{"formula": "SrTe(100) [Fm-3m] on BP(100) [F-43m], fit 2", "xc": "r2SCAN+rVV10 with HSE06 band edges", "valence-band edge of SrTe above that of BP [eV]": -0.724, "conduction-band edge of SrTe above that of BP [eV]": -0.477}
{"formula": "GeTe(11-20) [R3m] on WSe2(0001) [P63/mmc]", "xc": "r2SCAN+rVV10 with HSE06 band edges", "valence-band edge of GeTe above that of WSe2 [eV]": 0.386, "conduction-band edge of GeTe above that of WSe2 [eV]": -0.325}
{"formula": "WS2(0001) [P63/mmc] on CdTe(111)B [F-43m]", "xc": "r2SCAN+rVV10 with HSE06 band edges", "valence-band edge of WS2 above that of CdTe [eV]": -0.420, "conduction-band edge of WS2 above that of CdTe [eV]": -0.207}
{"formula": "P-43m Cu3TaS4(110) on I-42d CuGaS2(110)", "xc": "r2SCAN+rVV10 with HSE06 band edges", "valence-band edge of Cu3TaS4 above that of CuGaS2 [eV]": 0.0328, "conduction-band edge of Cu3TaS4 above that of CuGaS2 [eV]": 0.696}